Simulation summary

Formula  Symmetry  System  Theory  Remark  Defect formation enthalpy ΔHf [eV]
Hf₈C₃N₃S₂  No. 164  neutral C-on-S antisite (C_S), 48-site supercell, all Δμ = 0 relative to the elemental phases  DFT (r2SCAN)  doubtful  1.92